Computed values

Crystal	Case	Functional	Remark	net charge on the attacked Ga by Bader partitioning [e]	QTAIM charge of the leaving O atom [e]
amorphous InGaZnO4	reaction Ga-O + CH3OH → Ga-OCH3 + H-O of one molecule with one Ga-O bond, at one 1.84 Å bond picked for a low transition state, with the attacked Ga bonded to 4 O, and the leaving O to 3 Ga at angles of 114° and 152° to the bond, before the molecule comes	r2SCAN+rVV10	a learned potential made the glass	1.89	-1.32